Simulation summary

Compound & Symmetry & Theory & Average imaginary part of the interband relative permittivity (800–2500 nm) \\
\hline
cubic LiMg$_{2}$Ag & Fm-3m, cubic & DFT (r2SCAN) & 12 \\
tetragonal ZrIrPdZn & I-4m2, tetragonal & DFT (r2SCAN) & 26 \\
monoclinic Rh$_{5}$Ir$_{7}$ & C2/m, monoclinic & DFT (r2SCAN) & 90 \\
tetragonal La$_{2}$Rh$_{5}$Ga$_{2}$Sn & P4/mbm, tetragonal & DFT (r2SCAN) & 31 \\
monoclinic CaLaY$_{2}$Sb$_{4}$ & P2/m, monoclinic & r2SCAN+rVV10 & 15 \\
tetragonal MgCo$_{4}$Si$_{6}$ & I-42m, tetragonal & DFT (r2SCAN) & 17 \\
orthorhombic Pd$_{3}$BiP & Imma, orthorhombic & DFT (r2SCAN) & 25 \\
tetragonal Ti$_{2}$VCo$_{3}$ & P4/mmm, tetragonal & DFT (r2SCAN) & 22 \\
Hf2Ir3Zn2 & C2/m & DFT (r2SCAN) & 23 \\
orthorhombic Y$_{2}$ScRhGa$_{3}$Si$_{2}$ & Amm2, orthorhombic & DFT (r2SCAN) & 18 \\
monoclinic Ca$_{2}$PdSi$_{2}$ & C2/m, monoclinic & DFT (r2SCAN) & 17 \\
orthorhombic VMo$_{3}$Cr$_{4}$ & Pmmm, orthorhombic & DFT (r2SCAN) & 28 \\
orthorhombic VRu$_{6}$Ga$_{5}$ & Immm, orthorhombic & DFT (r2SCAN) & 32 \\
orthorhombic CuAg$_{5}$Au$_{2}$ & Pbam, orthorhombic & DFT (r2SCAN) & 9.8 \\
Y2MoCoSi2C & Cm & DFT (r2SCAN) & 27 \\
LuMn6Ge6 & P6/mmm & DFT (r2SCAN) & 34 \\